Formula, System, Theory, Energy of the next electron configuration found above the lowest (1.6 Å apart) [eV], Energy of the next electron configuration found above the lowest (1.8 Å apart) [eV], Energy of the next electron configuration found above the lowest (2 Å apart) [eV], Energy of the next electron configuration found above the lowest (2.2 Å apart) [eV], Energy of the next electron configuration found above the lowest (2.4 Å apart) [eV], Energy of the next electron configuration found above the lowest (2.6 Å apart) [eV]
single gas-phase pair of neutral Lu and Hg atoms, putative electronic ground state, scalar-relativistic r2SCAN, 0.29, 0.05, 0.28, 0.48, 0.67, 0.49